Simulation summary

In experiments on GaN (F-43m), the band gap is 3.3 eV (cubic). According to rev-vdW-DF2, zincblende GaN has a computed minimum direct band gap of 1.61 eV.

According to B3LYP, EuGa2Se4 (Fddd) has a computed minimum direct band gap of 2.56 eV.